First-principles data

Q: What does PBE give for Pt2Ni2GeSi in P-6m2?
A: The electronic density of states near the Fermi level (within about 0.2 eV) is 0.628 states/eV per atom.

Task: estimate the r²SCAN result for NbMoCN in P3m1 (-1.2% biaxial strain in the (0001) plane).
Answer: electronic density of states near the Fermi level (within about 0.2 eV) 0.261 states/eV per atom

Task: estimate the vdW-DF-cx result for 1T-PtSe2 in P-3m1 (-1% biaxial strain in the (0001) plane).
Answer: electronic density of states near the Fermi level (within about 0.2 eV) 0.214 states/eV per atom, strain energy per atom 2.107 meV per atom and average in-plane normal stress (+ tensile, − compressive) -1.654 GPa

Task: estimate the r²SCAN result for VNbSe₄ in P6̄m2.
Answer: electronic density of states near the Fermi level (within about 0.2 eV) 0.454 states/eV per atom, electron spin polarization in an energy window around E_F 8.39 % and largest local spin magnetic moment μ_spin 1.089 Bohr magnetons

Q: What does PBE give for RuAg2Co3 in P3m1?
A: The electronic density of states near the Fermi level (within about 0.2 eV) is 0.965 states/eV per atom, the electron spin polarization in an energy window around E_F is -32.87 % and the largest local spin magnetic moment μ_spin is 1.726 Bohr magnetons.

Task: estimate the PBEsol result for Ni2AsBr in P-6m2 (on the lattice of Ni2PBr).
Answer: electronic density of states near the Fermi level (within about 0.2 eV) 0.762 states/eV per atom and average Fermi velocity 2.955 10⁵ m/s

Task: estimate the LDA result for BaSrHgAs₂ in P3m1 (remark: doubtful).
Answer: electronic density of states near the Fermi level (within about 0.2 eV) 0.099 states/eV per atom

Q: What does LDA give for TaWS2Se2 in P3m1 (at 6 GPa)?
A: The electronic density of states near the Fermi level (within about 0.2 eV) is 0.430 states/eV per atom.

Q: What does PBEsol give for a sheet of VGe2As (-0.5% biaxial strain in its plane)?
A: The electronic density of states near the Fermi level (within about 0.2 eV) is 0.393 states/eV per atom, the strain energy per atom is 0.351 meV per atom and the avg. in-plane σ_2D (tension > 0) is -0.298 N/m.

Q: What does MS2 give for CsCl-type AgZn?
A: The electronic density of states near the Fermi level (within about 0.2 eV) is 0.243 states/eV per atom and the average Fermi velocity is 14.08 10⁵ m/s.

Task: estimate the PBEsol result for CaHfRu4Ge4 in C2/m (+3.6% shear strain between [001] and [010]).
Answer: electronic density of states near the Fermi level (within about 0.2 eV) 0.545 states/eV per atom

Task: estimate the PBEsol result for CoNiAl₂ in Cmcm (+2% biaxial strain in the (001) plane).
Answer: electronic density of states near the Fermi level (within about 0.2 eV) 0.747 states/eV per atom and largest local spin magnetic moment μ_spin 0.003 Bohr magnetons